According to r2SCAN+rVV10, the band of the symmetric N-C stretch of CH3 bonded to N (one mode per cell) at the reacting site before the step O-H* + O-SiMe2(NMe2)* → (O)2SiMe2* + HNMe2 (earlier: SiMe2(NMe2)2 binds at O-H and loses NMe2 as HNMe2) on a-InGaZnO4 with 6.9 surface OH sites per nm² (1.2 nm² supercell) (remark: such values missed their lab check in r2SCAN+rVV10; one small patch, and a learned potential made the glass) has a harmonic frequency of 948 cm^-1 and a harmonic frequency with H replaced by D of 827 cm^-1.
According to r2SCAN+rVV10, the band of the antisymmetric C-H stretch of CH2 bonded to two C (one mode per cell) at the reacting site before the step O-H* + O-Ru(EtCp)* → (O)2Ru* + EtCpH (earlier: Ru(EtCp)(dmpd) binds at O-H and loses dmpd as Hdmpd; dmpd = 2,4-dimethylpentadienyl) on a-SiO2 with 4.1 surface OH sites per nm² (1.5 nm² supercell) (remark: such values missed their lab check in r2SCAN+rVV10; one small patch, and a learned potential made the glass) has a harmonic frequency of 3049 cm^-1, an anharmonic wavenumber estimated from a Morse potential of 2919 cm^-1 and a harmonic frequency with H replaced by D of 2256 cm^-1.
According to DFT (PBEsol), the band of the antisymmetric N-C stretch of CH3 bonded to N (mixed with the rock of CH3 bonded to N; the higher in wavenumber of 2 such; 4 modes per cell) at the reacting site after the step Hf(NMe2)4 → Hf(NMe2)3* + NMe2* on p(2×2) buckled-dimer reconstruction of clean Ge(100) (1.3 nm² supercell) (remark: another conformer than in r2SCAN+rVV10; the product may have lower forms) has an intensity-weighted ⟨ν̃_harm⟩ of 1173 cm^-1.
According to DFT (PBEsol), the band of the Si-N stretch of NH2 bonded to Si (2 modes per cell) at the reacting site after the step N-H* + SiPh(OMe)3 → N-SiPh(OMe)2* + MeOH on β-Si3N4(0001) with 6.0 NH2/nm² and 6.0 NH/nm² (1.5 nm² supercell) (remark: such values missed their lab check in r2SCAN+rVV10; the product may have lower forms) has an intensity-weighted ⟨ν̃_harm⟩ of 829 cm^-1.
At the r2SCAN+rVV10 level, the band of the antisymmetric N-H stretch of weakly hydrogen-bonded NH2 bonded to two Mo (one mode per cell) at the reacting site after the step NH3 → NH2* + H* (NH3 dissociates at a bond to H) on Mo(110), with half a layer of O in threefold hollows (2×1) (1.1 nm² cell) (remark: such values missed their lab check in r2SCAN+rVV10; the product may have lower forms) shows a harmonic frequency of 3471 cm^-1 and a harmonic frequency with H replaced by D of 2558 cm^-1.
According to PBEsol at r2SCAN's lattice, interstitial C next to interstitial O in 4H-SiC (P63mc) (4H polytype, charge -2, C1 symmetry, local vibrational mode: the 2nd highest of 4 found about its light atoms) has a harmonic vibrational frequency of 1091 cm^-1.
At the r2SCAN+rVV10 level, a gain peak (mostly the antisymmetric C-H stretch of CH3 bonded to Si) in the infrared difference spectrum (after less before, reacting groups only, field normal to the surface, 20 cm-1 line width) of the step SiMe3(NMe2) → SiMe3* + NMe2* on bare Si(100), with buckled dimers (p(2×2)) (1.2 nm² cell) (remark: the product may have lower forms) shows a harmonic frequency of 3083 cm^-1.
According to r2SCAN+rVV10, the band of the symmetric Ru-N stretch of N bonded to two C and two Ru (mixed with the motion of the slab's own bonds; one mode per cell) at the reacting site before the step SiMe3* → SiMe2* + Me* (earlier: SiMe3(NMe2) dissociates at its bond to NMe2) on clean Ru(0001) (1.0 nm² supercell) (remark: such values missed their lab check in r2SCAN+rVV10) has a harmonic frequency of 309 cm^-1 and a harmonic frequency with H replaced by D of 288 cm^-1.
According to DFT (r2SCAN), Be on Ga's site next to Si on Ga's site in zinc-blende GaAs (F-43m) (charge 0, Cs symmetry, local vibrational mode: the 4th highest of 6) has a harmonic vibrational frequency of 373 cm^-1 and a harmonic LVM frequency ω with ³⁰Si instead of ²⁸Si as the defect Si atom of 363 cm^-1.